DFT results

r2SCAN gives the (112) surface of LaAgSb2 [P4/nmm] a work function of 4.13 eV.